[PBEsol (partly with r²SCAN force constants) + T-matrix and Boltzmann transport] 3C-SiC in F-43m, Pb on C's site, neutral, 1e20 defects/cm³ (remark: the same calculation in r2SCAN missed its lab check): lattice thermal conductivity at 200 K = 165 W/(m K), lattice thermal conductivity at 400 K = 121 W/(m K), lattice thermal conductivity at 600 K = 94.6 W/(m K)
[HSE06 (partly with r²SCAN force constants) + T-matrix and Boltzmann transport] cubic boron arsenide, substitutional P impurity at the As site (P_{As}), neutral defects at 1e20 cm⁻³ (remark: the same calculation in r2SCAN missed its lab check): lattice thermal conductivity at 200 K = 377 W/(m K), lattice thermal conductivity at 400 K = 230 W/(m K), lattice thermal conductivity at 600 K = 178 W/(m K)
[r²SCAN + T-matrix and Boltzmann transport] beta-silicon nitride, substitutional Na impurity at the Si site (Na_{Si}), defect charge -3, conc. 1E20 cm-3, w/o free-carrier scattering, directional avg. (remark: this method missed its lab check on dopants that give free carriers; the defect's scattering is probably a little low; this method makes the pure crystal's conductivity far too high): lattice thermal conductivity at 200 K = 89.2 W/(m K), lattice thermal conductivity at 400 K = 53.1 W/(m K), lattice thermal conductivity at 600 K = 39.8 W/(m K)
[HSE06 (partly with r²SCAN force constants) + T-matrix and Boltzmann transport] baddeleyite-type hafnium oxide, substitutional La impurity at the Hf site (La_{Hf}), defect charge -1, conc. 1E20 cm-3, w/o free-carrier scattering, directional avg. (remark: the same calculation in r2SCAN missed its lab check on dopants that give free carriers; the defect's scattering is probably a little low; the host's anharmonic force constants fit less well than usual): lattice thermal conductivity at 200 K = 16.1 W/(m K), lattice thermal conductivity at 400 K = 8.36 W/(m K), lattice thermal conductivity at 600 K = 5.84 W/(m K)